DFT results

When TaNb3Bi4 [C2] is calculated with DFT (PBE), the ΔE_mix vs. I41md NbBi and I41md TaBi is -1.955 meV/atom.